Simulation summary

Calculations on MgSrBaSbP in Cmc2$_1$ (at 300 K) with r2SCAN+rVV10 yield a lattice heat conductivity of 2.8 W m⁻¹ K⁻¹, a lattice contribution to thermal conductivity in the isotopically pure limit of 2.9 W m⁻¹ K⁻¹, a polycrystalline lattice thermal conductivity (100 nm grain size) of 1.9 W m⁻¹ K⁻¹, a phonon thermal diffusivity D$_{ph}$ of 2.3 mm²/s, an isochoric heat capacity per unit volume of 1.23 MJ/(m³ K) and a C$_v$-weighted anharmonic phonon linewidth as % of frequency of 1.3.

With HSE06 + spin-orbit coupling, we obtain for electrons in Ba2SrBN3 in P4/mmm a Seebeck coefficient at 900 K and a carrier concentration of 1e+18 cm⁻³ of -565 μV K⁻¹, a Seebeck coefficient at 900 K and a carrier concentration of 1e+19 cm⁻³ of -369 μV K⁻¹, a Seebeck coefficient at 900 K and a carrier concentration of 1e+20 cm⁻³ of -190 μV K⁻¹ and a Seebeck coefficient at 900 K and a carrier concentration of 1e+21 cm⁻³ of -112 μV K⁻¹.

With r2SCAN+U, we obtain for Ca3Mo2Si3O12 in Ia-3d an E$_{form}$ of -3.0 eV/atom.

With HSE06 + spin-orbit coupling, we obtain for holes in ordered ZnTe$_{0.8}$Se$_{0.2}$ in P3m1 a Seebeck coefficient at 600 K and a carrier concentration of 1e+18 cm⁻³ of 435 μV K⁻¹, a Seebeck coefficient at 600 K and a carrier concentration of 1e+19 cm⁻³ of 246 μV K⁻¹ and a Seebeck coefficient at 600 K and a carrier concentration of 1e+20 cm⁻³ of 119 μV K⁻¹.